We ran r2SCAN on KCd2InSe4 [I-42m] (+3% biaxial strain in the (001) plane) (remark: without LO-TO splitting) and found that its highest-frequency Γ mode without LO–TO splitting is 220 cm⁻¹.
When Ni3In2Se2 [R-3m] (at 16 GPa) is calculated with SevenNet-0 (machine-learned potential) (remark: without LO-TO splitting), the highest-frequency Γ mode without LO–TO splitting is 346 cm⁻¹.
We ran PET-OMAD-S+D3(BJ) (machine-learned potential) on K4ZnSb2 [No. 166] (-1% biaxial strain in the (10-10) plane) (remark: without LO-TO splitting) and found that its highest-frequency Γ mode without LO–TO splitting is 300 cm⁻¹.
When Ti2SiC [No. 123] (+1% uniaxial strain along [100], other dimensions held) is calculated with LDA (remark: without LO-TO splitting), the highest-frequency Γ mode without LO–TO splitting is 561 cm⁻¹.
When B4NAs3 [No. 25] is calculated with GFN1-xTB (tight binding) (remark: without LO-TO splitting), the highest-frequency Γ mode without LO–TO splitting is 824 cm⁻¹.
When BiO2 [No. 15] (-1.6% uniaxial strain along [100]) is calculated with PET-OMat-S (machine-learned potential) (remark: without LO-TO splitting), the highest-frequency Γ mode without LO–TO splitting is 636 cm⁻¹.
We ran MACE-MPA-0 (machine-learned potential) on Nb2BC [No. 38] (on the lattice of V2BC) (remark: without LO-TO splitting) and found that its highest-frequency Γ mode without LO–TO splitting is 800 cm⁻¹.
We ran PBEsol on Ba2AlBiO6 [No. 225] (remark: without LO-TO splitting) and found that its highest-frequency Γ mode without LO–TO splitting is 676 cm⁻¹.
When Cs2TlPO4 [Imm2] is calculated with r2SCAN+D3(BJ)-ATM (remark: without LO-TO splitting), the highest-frequency Γ mode without LO–TO splitting is 1021 cm⁻¹.
When TaTiSi2C4 [No. 156] is calculated with MACE-MPA-0 (machine-learned potential) (remark: without LO-TO splitting), the highest-frequency Γ mode without LO–TO splitting is 730 cm⁻¹.
When HfAl2Mn3 [No. 123] is calculated with HISS (remark: without LO-TO splitting), the highest-frequency Γ mode without LO–TO splitting is 276 cm⁻¹.
We ran BEEF-vdW on BiAsSe [C2/m] (at 1 GPa) (remark: without LO-TO splitting) and found that its highest-frequency Γ mode without LO–TO splitting is 213 cm⁻¹.